DFT results

Crystal & Symmetry & System & Method & Remark & Result & measured \\
\hline
CeOTe & P3m1 & under biaxial strain of -0.8% in the (11-20) plane & DFT (PBE) & doubtful & average DOS within approximately ±0.2 eV of the Fermi level 0.728 states/eV per atom; DOS spin polarization near EF 28.74 % & - \\
SrTaNb2O6 & Amm2 & - & LAK & - & average DOS within approximately ±0.2 eV of the Fermi level 0.248 states/eV per atom & - \\
PdTaNbS6 & - & free-standing 2D crystal, uniaxial Δa/a0 = +6% at fixed transverse dimensions, with a the shortest lattice vector & DFT (PBEsol) & - & average DOS within approximately ±0.2 eV of the Fermi level 0.117 states/eV per atom; E(ε) − E(0) 36.91 meV/atom; σ2D (uniaxial, tensile positive) 5.836 N/m & - \\
CdSiAsCl & P3m1 & constrained to the CdSiPCl lattice & rev-vdW-DF2 & - & average DOS within approximately ±0.2 eV of the Fermi level 0.330 states/eV per atom & - \\
orthorhombic RuB2 & - & under biaxial strain of +2.4% in the (001) plane & DFT-LDA & - & average DOS within approximately ±0.2 eV of the Fermi level 0.218 states/eV per atom & - \\
CoCu2Al & Cmmm & - & DFT (PBE) & - & average DOS within approximately ±0.2 eV of the Fermi level 0.597 states/eV per atom; Fermi-surface average of vF 3.310 10⁵ m/s; DOS spin polarization near EF -43.48 %; maximum site-projected spin moment 1.443 μB & - \\
Li2O3 & Pn-3m & - & DFT (PBE) & doubtful & average DOS within approximately ±0.2 eV of the Fermi level 0.438 states/eV per atom & - \\
GeSe2 & P-3m1 & - & DFT-LDA & - & average DOS within approximately ±0.2 eV of the Fermi level 0.320 states/eV per atom; Fermi-surface average of vF 3.649 10⁵ m/s; Hill shear modulus 16.58 GPa; Hill-averaged Young's modulus 43.91 GPa; elastic stiffness coefficient c11 113.1 GPa; elastic stiffness coefficient c12 42.37 GPa & GeSe2 (amorphous): shear modulus 11 GPa, Young's modulus 27.5 GPa \\
ordered W0.5Mo0.5N & P-3m1 & - & WC & - & average DOS within approximately ±0.2 eV of the Fermi level 0.439 states/eV per atom; Fermi-surface average of vF 7.418 10⁵ m/s & - \\
Pt & - & under biaxial strain of +1.6% in the (001) plane & DFT (PBE) & - & average DOS within approximately ±0.2 eV of the Fermi level 1.879 states/eV per atom; Fermi-surface average of vF 4.066 10⁵ m/s; E(ε) − E(0) 4.829 meV/atom; direction-averaged in-plane stress σip (positive for tension) 3.120 GPa & - \\
rock-salt LaS & - & - & DFT (r2SCAN) & - & average DOS within approximately ±0.2 eV of the Fermi level 0.523 states/eV per atom; Fermi-surface average of vF 7.574 10⁵ m/s & - \\
rutile NbO2 & P42/mnm & - & DFT (r2SCAN) & - & average DOS within approximately ±0.2 eV of the Fermi level 0.487 states/eV per atom & - \\